Calculated properties

Crystal  Symmetry  Case  Method  Remark  Result
monoclinic Pd$_8$Au$_2$Te(110)  C2/m  7.8 Å thick film  optB88-vdW  -  density of states within about 0.2 eV of the Fermi level 0.974 states/eV per atom
tetragonal BaMn$_2$PAs  I4mm  point defect $\mathrm{Te_{As}}$, on 1 of 5 sublattice sites  DFT (LDA)  -  spin polarisation near the Fermi level -17.51 %; net spin moment of the cell 35.06 μB; largest spin moment on one atom 3.441 μB
YZr2Ni9  R-3m  -  SevenNet-l3i5 (machine-learned potential)  -  formation energy -0.43 eV per atom
rhombohedral SrLa$_2$Ni$_9$  R$\bar{3}$m  neutral point defect $\mathrm{V_{Ni}}$ (site 2 of 3), cell size N$_{atoms}$ = 36  DFT (PBEsol)  -  spin polarisation near the Fermi level -8.44 %; largest spin moment on one atom 0.162 μB
Cu3HgCo4S8  R-3m  -  DFT (r2SCAN)  -  density 5.536 g/cm³; mean distance to the nearest neighbour 2.193 Å; lattice constant a 6.746 Å; lattice constant c 20.17 Å; mean distance from Hg to its 2 nearest neighbours 2.360 Å; mean distance from Cu to its 2 nearest neighbours 2.168 Å
Y4Co4Ga  C2/m  (010) surface, 4.0 Å film  DFT (r2SCAN)  -  surface energy 1.33 J/m²
rhombohedral Pd$_2$Te$_3$  R$\bar{3}$c  point defect $\mathrm{I_{Te}}$, on 1 of 18 sublattice sites  DFT (PBEsol)  -  density of states within about 0.4 eV of the Fermi level 0.531 states/eV per atom
YScAgCu  F-43m  -  SevenNet-l3i5 (machine-learned potential)  without LO-TO splitting  highest zone-center phonon 181 cm⁻¹
monoclinic MgLa$_2$Y  C2/m  point defect $\mathrm{Sn_{Mg}}$, on 1 of 8 sublattice sites  DFT (r2SCAN)  -  substitution energy -1.55 eV
tetragonal MgGa$_2$SnAs$_4$  I$\bar{4}$2m  point defect $\mathrm{Al_{Ga}}$, on 1 of 8 sublattice sites  r2SCAN+D3(BJ)  doubtful: it includes the strain energy of another functional's geometry  substitution energy -0.35 eV
orthorhombic Ti$_2$PdSiGe  Pmc2$_1$  -  BEEF-vdW  -  calculated band gap 0.00 eV
trigonal MoSi$_7$C$_8$  P3m1  -  DFT (r2SCAN)  -  lattice constant a 3.087 Å; lattice constant c 20.64 Å
orthorhombic Y$_3$RhPd$_2$InSn$_2$(110)  Amm2  3.6 Å thick film  hybrid DFT (HSE06)  doubtful  density of states within about 0.2 eV of the Fermi level 0.583 states/eV per atom
orthorhombic Ga$_2$AlPAs$_2$(010)  Imm2  11.9 Å thick film  hybrid DFT (HSE06)  -  calculated band gap 1.62 eV
triclinic Au$_2$CuAg$_3$In$_8$  P1  -  DFT (r2SCAN)  -  density of states within about 0.4 eV of the Fermi level 0.365 states/eV per atom; energy of mixing from AuAg2In4 and AuCu2In4 in the C2/m structure 7.703 meV/atom
hexagonal BaMg$_6$Zn$_4$  P$\bar{6}$m2  point defect $\mathrm{Cu_{Zn}}$ (8-fold site), on 1 of 12 sublattice sites  rVV10  doubtful: it includes the strain energy of another functional's geometry  substitution energy 0.22 eV
trigonal SnPtSe$_4$  P$\bar{3}$m1  neutral point defect $\mathrm{Sn_{Se}}$ (site 1 of 4), 48-atom supercell, referenced to the pure elements  DFT (LDA)  doubtful: it includes the strain energy of another functional's geometry  formation energy 0.19 eV
SrIrNiZn  -  (11-20) film, about 8 Å thick, with Pt for the outermost Ir  r2SCAN-L  -  density of states within about 0.2 eV of the Fermi level 0.672 states/eV per atom
tetragonal GaGe$_2$Sb  I$\bar{4}$2d  neutral point defect $\mathrm{Ga_{Ge}}$, cell size N$_{atoms}$ = 32  DFT (PBEsol)  -  density of states within about 0.4 eV of the Fermi level 0.137 states/eV per atom
monoclinic K$_2$TiS$_3$  C2/c  -  DFT (r2SCAN)  -  lattice constant a 11.72 Å; lattice constant b 8.338 Å; lattice constant c 6.535 Å
MgS  P42/mnm  -  DD-r2SCANH  -  calculated widest gap near the Fermi level 5.558 eV; calculated gap between filled and empty levels 5.558 eV
SbSeCl  -  point defect $\mathrm{Br_{Cl}}$ in a sheet, on 1 of 12 sublattice sites  DFT (r2SCAN)  doubtful  electron affinity 4.46 eV
ScAgAs$_2$  -  (101)-oriented film, around 11 Å in thickness, indices relative to the ordered structure's axes, outermost Ag exchanged for Li  hybrid DFT (HSE06)  -  work function 3.09 eV
tetragonal Zr$_2$Ag$_3$  P4/nmm  -  hybrid DFT (HSE06)  doubtful: it includes the strain energy of another functional's geometry  formation energy -0.07 eV per atom